Q: What does r²SCAN+rVV10 give for a wurtzite-phase Al0.67Sc0.33N(0001) layer between two platinum (111) contacts held at the same potential (8 cation planes thick, ordered alloy with zigzag chains of the rarer cation, fcc Pt strained to fit the film, abrupt single-domain model, with 1/3 N removed and 1/3 O added for each outermost cation at its top interface, polarized away from the top interface, at the interface that the polarization points toward) (remark: not checked against measurements)?
A: The density of atomic contacts across the interface between film-side Al and electrode-side Pt is 10.9 per nm², the minimum distance between Al in the film and Pt in the electrode is 2.52 angstrom, the average Al(film)–Pt(electrode) contact distance is 2.72 angstrom, the density of atomic contacts across the interface between film-side Sc and electrode-side Pt is 14.5 per nm², the minimum distance between Sc in the film and Pt in the electrode is 2.71 angstrom and the average Sc(film)–Pt(electrode) contact distance is 3.13 angstrom.

Q: What does r²SCAN+rVV10 give for a shorted capacitor of wurtzite Al0.67Sc0.33N (0001) on Pt(111) and under Al(111) (8 cation planes thick, ordered alloy with zigzag chains of the rarer cation, fcc Pt and fcc Al strained to fit the film, abrupt single-domain model, polarized away from the top interface, at the interface that the polarization points toward) (remark: not checked against measurements; an electrode reconstructed)?
A: The density of atomic contacts across the interface between film-side Al and electrode-side Pt is 10.9 per nm², the minimum distance between Al in the film and Pt in the electrode is 2.51 angstrom, the average Al(film)–Pt(electrode) contact distance is 2.71 angstrom, the density of atomic contacts across the interface between film-side Sc and electrode-side Pt is 14.5 per nm², the minimum distance between Sc in the film and Pt in the electrode is 2.69 angstrom and the average Sc(film)–Pt(electrode) contact distance is 3.11 angstrom.

Task: estimate the r²SCAN+rVV10 result for a shorted capacitor of wurtzite AlN (0001) between Pt(111) electrodes (8 cation planes thick, fcc Pt strained to fit the film, abrupt single-domain model, at the interface that the polarization points toward) (remark: not checked against measurements; an electrode reconstructed).
Answer: density of atomic contacts across the interface between film-side Al and electrode-side Pt 24.0 per nm², minimum distance between Al in the film and Pt in the electrode 2.49 angstrom and average Al(film)–Pt(electrode) contact distance 2.74 angstrom